Computed values

When AgYSi (P$\bar{6}$2m) is calculated with DFT-r2SCAN, the mass per unit volume is 6.22 g/cm3, the energy above the lowest-energy combination of other phases is -41 meV per atom, the energy of cohesion is 4.53 eV per atom and the electronic DOS g(E$_{F}$) is 0.13 per eV per atom.